In-Ga-Zn oxide (amorphous, 4:1:1 metal atomic ratio), Ga atom (bonded to 5 O; 3.37 Å from the defect) at interstitial H (charge -1; as H on metal; nearest metals Zn at 1.8 Å, In at 1.8 Å, Zn at 3.2 Å, Ga at 3.4 Å and Ga at 3.7 Å); DFT (r2SCAN) (remark: such values missed their lab check; a learned potential made the glass; usually not the lowest form at this charge; includes a lasting rearrangement of the glass); ⁷¹Ga quadrupole coupling C_Q (eQV_zz/h): -20.7 MHz; quadrupolar asymmetry: 0.83
the gas-phase addition WOF4 + Si2H6 → W(SiH3O)(SiH3)F4; ωB97X-D3(BJ) (ωB97X-V for some structures); activation entropy at 298 K and 1 bar relative to the separated reactants on the singlet surface: -163.2 J/(mol K); ΔZPVE from the separated reactants to the singlet TS: 7.7 kJ/mol
0.25 ML O(hcp)/Ru(0001)-(2×2), C atom (bonded to H, 2 C and Ni; one of 4 alike) of intact adsorbed NiCp2, adsorbed at a surface density of 0.99 × 10¹⁴ per cm²; r2SCAN+rVV10 (remark: partly dissociated, with a bond stretched by over 18%); bond length d(C-H): 1.08 angstrom; length of the shortest carbon–carbon bond: 1.40 angstrom; d_max(C–C): 1.43 angstrom; bond length d(C-Ni): 2.30 angstrom; vertical offset Δz from the highest non-H atom of the pre-adsorption surface: 2.6 angstrom
reactant complex (RC) for the ligand-exchange reaction SnHCl + AlH3 → SnH2 + AlH2Cl in the gas phase, multiplicity = 1; ωB97X-D3(BJ); Al–Cl distance (bond formed in the reaction): 3.73 angstrom; Mayer bond order of the new Al–Cl bond made by the reaction: 0.03
Zr diffusion along the symmetrical [1-10] tilt boundary (Σ = 3, (112) boundary plane) in body-centred cubic Mo; DFT-PBEsol (remark: the same calculation in r2SCAN missed its lab check); diffusion activation energy along [1-10], including any defect formation: 3.86 eV; diffusion activation energy along [11-1], including any defect formation: 3.90 eV; minimum activation energy over directions, referenced to bulk diffusion: -0.31 eV; effective boundary activation energy with segregation, Q_gb + E_seg, minus the bulk activation energy (lowest-Q direction): -0.34 eV
the aqueous cleavage of the Si-Si bond of Si(OH)3-SiH(SiH3)2 (a cluster model of silicon) by F⁻, 3 further explicit waters, etchant at 1 mol/L, associative path; B3LYP-D4/C-PCM (remark: this method missed its lab check); ΔG(lower → upper point) at T = 25 °C using the barrier-determining pair from ωB97M-V: 51.1 kJ/mol
aminated monoclinic HfO2(001), with 3.8 bridging NH2 and 3.8 bridging OH per nm², then modified (added HCl: 5.7 per nm²), recoil ejection of Cl from the surface, kick along the outward normal to the Cl atom, which has no covalent bonds to the surface and lies 0.08 Å below the highest atom, 1.06 nm² cell at 0 K; r2SCAN+rVV10 on r2SCAN geometries (remark: not checked against measurements; it's an ion on the surface but leaves neutral, so this includes moving an electron); unrelaxed binding energy of Cl (cost of removal as a neutral atom, all atoms fixed): 5.33 eV
α-cristobalite SiO2(101) with 4.9 single silanols per nm², band of the O-H stretch of OH bonded to Si (one mode per cell) at the reacting site after the step O-HfCl3* + glycol → O-HfCl2(OCH2CH2OH)* + HCl (earlier: HfCl4 binds at O-H and loses Cl as HCl), 1.6 nm² cell; rev-vdW-DF2 (remark: such values missed their lab check in r2SCAN+rVV10; the product may have lower forms); ω_harm: 3671 cm^-1
wurtzite-structure AlN containing 4.17 at.% beryllium and 4.17 at.% titanium relative to total cations, stress-free, Al44Be2Ti2N48 SQS supercell, one configuration; r2SCAN+rVV10; CN_eff(Al): 4.0; mean bond distance of Al to its bonded neighbours: 1.888 angstrom; CN_eff(Be): 3.9; mean bond distance of Be to its bonded neighbours: 1.826 angstrom; CN_eff(Ti): 4.0; mean bond distance of Ti to its bonded neighbours: 1.916 angstrom
In-Zn-O in the amorphous phase (In:Zn at. ratio 2:1), In atom (with a share of the trapped electrons; neighbours O at 2.11, 2.25, 2.31 and 2.43 Å; nearest metal In at 2.78 Å; 1.88 Å from the defect) at an O vacancy (charge 0; the missing O was bonded to 3 In; nearest metals In at 1.9 Å, In at 2.0 Å, In at 2.5 Å, Zn at 3.0 Å and Zn at 3.1 Å); r2SCAN ΔSCF (remark: not checked against measurements; a learned potential made the glass); In 3d chemical shift in binding energy, referenced to the average of all In sites in the defect-free film: 0.00 eV
silicon, Al–Al complex (AlSi–AlSi), M_tot = 1 μ_B at q = -1, M_tot = 0 μ_B at q = -2; DD-r2SCAN + one-dimensional multiphonon theory with HSE06 coupling (remark: the pair isn't bound at some charges; other routes probably dominate; such values missed their lab check badly, and real capture can be far faster); electron-capture cross section of the -1 charge state at 300 K, direct multiphonon process: 5e-21 cm²
monoclinic gallium oxide, Be–C complex (BeGa–CO), charge 0, spin 1/2, on the Ga site with 4 O at a mean 1.84 Å and the O site with 3 Ga at a mean 1.87 Å, about C1 symmetry, nucleus: Ga with 4 O at 1.92 to 2.19 Å and 1 C at 1.99 Å, 1.99 Å from the atom with the most spin; hybrid DFT (HSE06) (remark: this charge is never the stable one; the isotropic part lacks core polarization); principal value of A(⁶⁹Ga) closest to zero: -57.9 MHz; ⁶⁹Ga A-tensor eigenvalue of intermediate magnitude: -74.2 MHz; principal value of A(⁶⁹Ga) with the greatest magnitude: -76.6 MHz
amorphous In-Ga-Zn oxide (In:Ga:Zn = 3:2:1), O atom (bonded to 3 In and 1 Zn at 2.11 to 2.25 Å), defect-free, quenched sample 7; r2SCAN with semicore states (remark: such values missed their lab check; a learned potential made the glass); ¹⁷O quadrupolar coupling constant C_Q: 2.89 MHz
indium arsenide [F-43m], biaxial tension, ε_xx = ε_yy, σ_zz = 0, z ⊥ (110); DFT (r2SCAN); through-thickness strain at 12% equibiaxial strain: -5.0 %; through-thickness strain at 14% equibiaxial strain: -5.4 %; through-thickness strain at 16% equibiaxial strain: -5.8 %; through-thickness strain at 18% equibiaxial strain: -6.2 %; through-thickness strain at 20% equibiaxial strain: -6.6 %; through-thickness strain at 22% equibiaxial strain: -7.1 %
As_Zr defect 1.1 Å beneath the Si-terminated (021) surface of ZrSi2, c < a < b setting, As moves off the lattice site on relaxation; rev-vdW-DF2 (remark: this method missed its lab check on pure metals; metastable, as a structure with a displaced host atom lies lower); energy change on replacing one zirconium atom with arsenic drawn from gaseous AsH3 less 3/2 H2, the removed atom going to solid zirconium: 2.46 eV
the gas-phase dissociative electron attachment e⁻ + TaCl3(OEt) → TaCl3 + OEt⁻; CCSD(T)//ωB97X-D3(BJ) (remark: not checked against measurements; a ground state's spin is unsure); 0 K thermochemical limit for the reaction: 2.90 eV
bixbyite indium oxide, Mg–N complex (MgIn–NO), charge +2, spin 1, on the In site with 6 O at a mean 2.19 Å, about C1 symmetry, nucleus: O with 4 In at 2.16 to 2.23 Å, 2.84 Å from the atom with the most spin; hybrid DFT (HSE06); p contribution to the site's PAW-sphere spin magnetisation: 0.025 electrons
In-Ga-O in the amorphous phase (In:Ga at. ratio 1:5), O atom (bonded to 3 Ga at 1.84 to 1.96 Å), quenched sample no. 8, free of defects; LAK on r2SCAN geometries (remark: such values missed their lab check; a learned potential made the glass); ¹⁷O quadrupolar coupling constant C_Q: 5.82 MHz
the reactant complex of the gas-phase ligand exchange NiCl2 + SiH3N(CH3)2 → Ni(N(CH3)2)Cl + SiH3Cl, triplet; ωB97X-D3(BJ); entropy relative to the separated reactants at 298 K and 1 bar: -161.2 J/(mol K); Hirshfeld charge of the first reactant fragment: -0.23 e; excess of spin-up over spin-down electrons on the first reactant's atoms: 1.90
wurtzite BeO [P63mc], Se on O's site; DD-RSH-CAM (remark: an unsure finite-size correction; the carriers may be the host's own; a charge may not be stable; the host's gap may be too wide); (6+/4+) CTL above the VBM: 1.81 eV; (6+/4+) CTL below the CBM: 9.85 eV
the reaction Al(CH3CH(CH2)CH3)(iPr-amd)* → Al(iPr-amd)* + CH3CH(CH2)CH3* on Al/Cu-terminated η2-CuAl(001) (axes b < c < a), iPr-amd: N,N'-diisopropylacetamidinate; r2SCAN+rVV10//rev-vdW-DF2 (remark: the same calculation in rev-vdW-DF2 missed its lab check); activation barrier relative to the adsorbed reactant: 0.93 eV
gas-phase DEA to InCl2(hmds) forming InCl2 + hmds⁻, hmds: bis(trimethylsilyl)amido; PBE0-D3(BJ)//ωB97X-D3(BJ) (remark: not checked against measurements); 0 K thermochemical limit for the reaction: 0.75 eV
cubic yttrium oxide [Ia-3], N–Si complex (NO–SiY), charge +2, on the Y site with 6 O at 2.25 to 2.33 Å, atom: N with 1 O at 1.60 Å, 1 Si at 1.74 Å and 2 Y at 2.41 to 3.05 Å, part of the defect; HSE06 ΔSCF on r2SCAN geometries (remark: such values missed their lab check); N 1s core-level binding energy shift relative to substitutional N on the O site in charge state -1: 4.52 eV
hydroxylated Al2O3(0001) of the α phase, with 15.3 bridging OH groups per nm², reaction O-Si(OEt)3* + H2O → O-Si(OH)(OEt)2* + EtOH (co-reactant's ligand exchange; following O-H* + Si(OEt)4 → O-Si(OEt)3* + EtOH; the grafted Si is bonded to one O of the surface), 1.37 nm² surface cell; transition-state theory on r2SCAN+rVV10 (remark: this method missed its lab check on barriers); log10 reaction rate (s⁻¹ per free site, from the gas, 1 Torr, 100 °C): -11.7; log10 reaction rate (s⁻¹ per free site, from the gas, 1 Torr, 200 °C): -9.1; log10 reaction rate (s⁻¹ per free site, from the gas, 1 Torr, 300 °C): -7.3; log10 reaction rate (s⁻¹ per free site, from the gas, 1 Torr, 400 °C): -6.1; base-10 logarithm of the forward reaction rate constant (s⁻¹) from the adsorbed complex at 100 °C: -9.5; base-10 logarithm of the forward reaction rate constant (s⁻¹) from the adsorbed complex at 200 °C: -5.2
AbC–BccB-stacked parallel van der Waals heterobilayer of GaSe-type InS on ZrSe2, stacking sequence read from the bottom up, capital letters denote anions, lattice-matched by strain; r2SCAN+rVV10 (remark: not checked against measurements); VBM at Γ relative to the vacuum level above: -6.112 eV; layer-projected weight of the valence band maximum (VBM) on layer 1 from the bottom: 100 %; layer-projected weight of the valence band maximum (VBM) on layer 2 from the bottom: 0.00 %; vacuum-aligned CBM at M (top-side vacuum reference): -5.178 eV; contribution of layer 1 from the bottom to the conduction band minimum: 99 %; contribution of layer 2 from the bottom to the conduction band minimum: 1 %
additional iridium atom in an amorphous SiBCN matrix containing 8% hydrogen, in the -1 charge state, mean over the most stable site of each cell; DFT (r2SCAN) (remark: this method missed its lab check; the glass is a bond-switching model; the guest binds to a flaw of the glass in some cells); distance from Ir to its nearest neighbor: 2.04 angstrom
W2N [I41/amd], free-standing 0.38 nm thick (101) film, 6 atomic layers, both faces W-terminated and cut 0.94 Å above the next N/W layer, 300 K, current along [1-1-1]; PBEsol on rescaled r2SCAN geometries (remark: not checked against measurements); width-normalised ballistic conductance for a chemical potential shift of -0.2 eV: 5.08 G₀/nm; width-normalised ballistic conductance for a chemical potential shift of -0.1 eV: 4.96 G₀/nm; width-normalised ballistic conductance for a chemical potential shift of +0.1 eV: 5.04 G₀/nm; width-normalised ballistic conductance for a chemical potential shift of +0.2 eV: 4.93 G₀/nm
Cd-doped wurtzite ZnS with Cd on 16.7% of cation sites, zero pressure, one Zn40Cd8S48 SQS, single-domain state; DFT (LDA) (remark: not checked against measurements); e33: 0.25 C/m2; e31: -0.19 C/m2; e15: -0.13 C/m2; effective piezoelectric stress coefficient e31,f of a clamped film: -0.27 C/m2
TiSi [Pnma], Au on Ti's site; PBEsol on r2SCAN geometries (remark: not checked against measurements); dissolution energy of Au with elemental bulk Au and Ti as reference states: 3.22 eV
polar orthorhombic (Pca21) ZrO2 with Tm on 6.25% of the cation sites and compensating vacancies on 1.56% of the O sites, stress-free, Zr30Tm2O63 SQS supercell, one configuration; DFT-PBEsol (remark: not checked against measurements); B_H: 204 GPa; VRH shear modulus: 95 GPa
the reaction Ir(C2H4)2(acac)* → Ir(C2H4)(acac)* + C2H4* on Ir(211) precovered with 2.2 B per nm², 1.82 nm² cell, acac: acetylacetonate; harmonic transition-state theory on optB88-vdW//rev-vdW-DF2 (remark: the same calculation in rev-vdW-DF2 missed its lab check on clean surfaces' barriers; DFT didn't follow the whole path; may be too fast, as any rise to the separated fragments isn't counted); log10 of the reactive sticking coefficient at 300 °C: 0.0
a shorted capacitor of polar (Pca21) Hf0.5Zr0.5O2 (001) between Mo(110) electrodes, 8 cation planes thick, ordered alloy, bcc Mo strained to fit the film, abrupt single-domain model, polarization counted from cubic fluorite, polarized from bottom to top, with one added O atom between cation planes 1 and 2 from the bottom, one per 79 Å², neutral cell, planes counted from the interface that the polarization points away from; r2SCAN+rVV10 (remark: not checked against measurements; the defect may be spread over several sites); local density of states at the Fermi energy in cation plane 7: 0.0082 per eV per cation; local density of states at the Fermi energy in cation plane 8: 0.17 per eV per cation